Computed values

| formula | system | theory | remark | core-level C 1s binding-energy shift (relative to C bonded to 2 H, C and Si in gaseous APTES) [eV] |
|---|---|---|---|---|
| amorphous SiO2 with 4.1 Si-CH3 per nm² | C atom (in a molecule with no bond to the surface; bonded to 2 H, C and Si) of intact adsorbed (3-aminopropyl)triethoxysilane, coverage 0.69 per nm² | PBEsol ΔSCF on r²SCAN+rVV10 geometries | not checked against measurements; one small patch, and a learned potential made the glass | -0.69 |